DFT results

Ca4LaB3O10 (Cm, #8) (at 10 GPa) was studied in DFT-r2SCAN, where its distance from Ca to its farthest first-shell neighbor equals 2.699 angstrom and its volume strain εV equals -7.834 %.
Within DFT-r2SCAN, K2RbBiF6 (R3, #146) (+3% biaxial strain parallel to (11-20)) is found to have a mean atomic volume of 21.2 A^3/atom.